Calculated properties

Compound & System & Theory & Remark & Domain-wall propagation barrier in the absence of the defect, at equal wall area [eV] \\
\hline
fluorine substituted for oxygen at the head-to-tail 90° (101) domain boundary in tetragonal PbTiO$_{3}$ & net defect charge +1, site x = 0.5, y = 0.5, z = 0 in the nonpolar parent's cell, 89 Å² of domain boundary per defect & r2SCAN+rVV10 & not checked against measurements; a lower bound & 0.043 \\
Y on the Zr sublattice at the 180° domain boundary on (010) in polar orthorhombic ZrO$_{2}$ (Pca2_1, No. 29) & defect at (0, 0, 0) of the nonpolar prototype cell, charge state -1, one per 54 Å² of a wall that preserves the tetragonal pattern and polar-layer registry and moves with each O staying in its cation tetrahedron & r2SCAN+rVV10 & not checked against measurements & 0.096 \\
La in place of Hf at the 180° domain wall on (010) in polar orthorhombic (Pca21) Hf0.5Zr0.5O2 & with the tetragonal pattern kept and the polar layers in register, cations ordered in planes that alternate along c, at -2% biaxial strain across the polar axis, charge -1, defect at (0, 0, 0) of the non-polar parent's cell, one defect per 53 Å² of wall, wall moving with oxygen staying in its cation tetrahedron & LDA on r2SCAN+rVV10 geometries & not checked against measurements & 0.204 \\
Y in place of Hf at the 180° domain wall on (110) in polar orthorhombic (Pca21) HfO2 & with the tetragonal pattern reversed and the polar layers in register, charge -1, defect at (0, 0, 0) of the non-polar parent's cell, one defect per 73 Å² of wall, wall moving with oxygen crossing the cation plane & r2SCAN+rVV10 & not checked against measurements; depends on the cell's width & 0.264 \\
co-substituted B_Al–O_N pair at the 180° (10-10) DW in wurtzite-phase AlN & IDB* (zigzag) domain wall, total defect charge q = +1, defect at x, y, z = (0.333, 0.667, 0) and (-0.333, 0.333, 0) in the non-polar parent phase cell, one per 93 Å² of wall area, no bowing or kinks during wall motion & r2SCAN on r2SCAN+rVV10 geometries & not checked against measurements & 3.110 \\
Al in place of Hf paired with a vacancy of O at the 180° domain wall on (010) in polar orthorhombic (Pca21) Hf0.5Zr0.5O2 & with the tetragonal pattern kept and the polar layers in register, cations ordered in planes that alternate along c, charge +1, defect at (0, 0, 0) and (0.25, -0.25, 0.25) of the non-polar parent's cell, 3-fold O site, one defect per 53 Å² of wall, wall moving with oxygen staying in its cation tetrahedron & r2SCAN on r2SCAN+rVV10 geometries & not checked against measurements & 0.158 \\
Si_Al substitutional defect at the 180° DW on (11-20) in wz-AlN & armchair IDB, q = +1, 1 defect per 107 Å² of wall, rigid planar wall motion & r2SCAN on r2SCAN+rVV10 geometries & not checked against measurements & 2.048 \\
N on the O sublattice at the 180° domain boundary on (100) in polar orthorhombic ZrO$_{2}$ (Pca2_1, No. 29) & DW type: tetragonal pattern conserved with no polar-layer offset, charge: -1, defect position in nonpolar parent cell: (0.25, 0.75, 0.25), site: 3-fold O, DW area per defect: 51 Å², DW motion: O stays in its cation tetrahedron & PBEsol on r2SCAN+rVV10 geometries & not checked against measurements; depends on the cell's width & 0.198 \\
C_N substitutional defect at the 180° DW on (10-10) in wz-AlN & zigzag IDB*, +2% biaxial strain perpendicular to c, q = -1, 93 Å² of wall per defect, moving wall constrained to stay flat & LDA on r2SCAN+rVV10 geometries & not checked against measurements & 2.367 \\
polar orthorhombic Pca2₁ HfO$_{2}$ with La on an Hf site paired with a vacant O site at the 180° domain wall on (010) & same tetragonal distortion in both domains, no polar-layer offset, q = +1, complex at nonpolar parent coordinates (0, 0, 0) and (0.25, -0.25, -0.25), 3-coordinate O site, 53 Å² of DW per complex, DW motion without O leaving its cation tetrahedron & HSE06 on r2SCAN+rVV10 geometries & not checked against measurements & 0.254 \\
Hf_Al substitutional defect at the 180° DW on (21-30) in wz-AlN & stepped IDB* (a kink each 2½ cells), propagating through movement of those kinks, net defect charge +1, one defect in each 123 Å² of wall & HSE06 on r2SCAN+rVV10 geometries & not checked against measurements & 1.497 \\
vacant N site at the (10-10)-oriented 180° domain wall in w-AlN & zigzag IDB*, -2% biaxial strain perpendicular to c, q = +1, 92 Å² of wall per defect, moving wall constrained to stay flat & PBEsol on r2SCAN+rVV10 geometries & not checked against measurements & 3.561 \\
O_N substitutional defect at the 180° DW on (10-10) in wz-GaN & IDB* (zigzag) domain wall, total defect charge q = +1, one per 99 Å² of wall area, no bowing or kinks during wall motion & r2SCAN+rVV10 & not checked against measurements & 3.439 \\
Mg_Al substitutional defect at the 180° DW on (21-30) in wz-AlN & charge state -1, one defect per 83 Å² of an IDB* kinked every 2½ cells, wall step displacing the kinks, +4% biaxial strain perpendicular to the polarization & PBEsol on r2SCAN+rVV10 geometries & not checked against measurements & 0.581 \\
O_N substitutional defect at the 180° DW on (21-30) in wz-AlN & charge state +1, one defect per 81 Å² of an IDB* kinked every 2½ cells, wall step displacing the kinks, -2% biaxial strain perpendicular to the polarization & LDA on r2SCAN+rVV10 geometries & not checked against measurements & 1.209 \\
O vacancy at the 180° domain wall on (010) in polar orthorhombic (Pca2₁) HfO$_{2}$ & tetragonal mode in antiphase across the wall, in-register polar layers (Pbca-like), +1 charge state, defect position (0.25, 0.75, 0.25) in nonpolar parent cell units, O site of coordination number 3, one defect every 53 Å² of wall, wall motion via oxygen crossing the cation layer & HSE06 on r2SCAN+rVV10 geometries & not checked against measurements & 0.930 \\
Mn in place of Al at the 180° domain wall on (10-10) in wurtzite AlN & the zigzag inversion boundary IDB*, charge -1, one defect per 93 Å² of wall, wall moving held flat & r2SCAN+rVV10 & not checked against measurements & 3.109 \\
Ge_Al substitutional defect at the 180° DW on (21-30) in wz-AlN & stepped IDB* (a kink each 2½ cells), propagating through movement of those kinks, net defect charge +1, one defect in each 82 Å² of wall & LDA on r2SCAN+rVV10 geometries & not checked against measurements & 0.976 \\
O vacancy at the 180° domain wall on (110) in polar orthorhombic (Pca2₁) Hf$_{0.5}$Zr$_{0.5}$O$_{2}$ & with the tetragonal pattern reversed and the polar layers in register, cations ordered in planes that alternate along c, charge +2, defect at (0.25, 0.25, 0.25) of the non-polar parent's cell, 4-fold O site, one defect per 74 Å² of wall, wall moving with oxygen crossing the cation plane & HSE06 on r2SCAN+rVV10 geometries & not checked against measurements; depends on the cell's width & 0.283 \\
tetragonal Fe-doped PbTiO$_{3}$ with the Fe_Ti–V_O pair sitting at its 180° (100) domain wall & a and b fixed to the SrTiO$_{3}$ lattice, charge state +1, defect pair at (0.5, 0.5, 0.5) and (0, 0.5, 0.5) in the nonpolar parent cell, wall area 65 Å² per pair, wall kept planar during motion & r2SCAN on r2SCAN+rVV10 geometries & not checked against measurements & 0.330 \\
S_N substitutional defect at the 180° DW on (10-10) in wz-AlN & IDB* (zigzag) domain wall, total defect charge q = +1, one per 93 Å² of wall area, no bowing or kinks during wall motion & r2SCAN on r2SCAN+rVV10 geometries & not checked against measurements & 3.110 \\
a vacancy of O at the 180° domain wall on (11-20) in R3c LiNbO3 & the Y wall, charge +2, defect at (0.625, 0.875, 0.25) of the non-polar parent's rhombohedral cell, one defect per 82 Å² of wall & LDA on r2SCAN+rVV10 geometries & not checked against measurements & 0.141 \\
polar orthorhombic Pca2₁ Hf$_{0.5}$Zr$_{0.5}$O$_{2}$ with Y on an Hf site paired with a vacant O site at the 180° domain wall on (110) & with the tetragonal pattern reversed and the polar layers in register, cations ordered in planes that alternate along c, charge +1, defect at (0, 0, 0) and (0.25, -0.25, -0.25) of the non-polar parent's cell, 3-fold O site, one defect per 74 Å² of wall, wall moving with oxygen crossing the cation plane & r2SCAN+rVV10 & not checked against measurements; depends on the cell's width & 0.245 \\
Al in place of Hf at the 180° domain wall on (100) in polar orthorhombic (Pca21) HfO2 & with the tetragonal pattern kept and the polar layers in register, charge -1, defect at (0, 0, 0) of the non-polar parent's cell, one defect per 51 Å² of wall, wall moving with oxygen staying in its cation tetrahedron & r2SCAN on r2SCAN+rVV10 geometries & not checked against measurements; depends on the cell's width & 0.321 \\